First-principles data

At the B3LYP level, CaB2GeO6 [R-3, no. 148] (remark: without LO-TO splitting) shows an ω_max(Γ) of 1239 cm-1.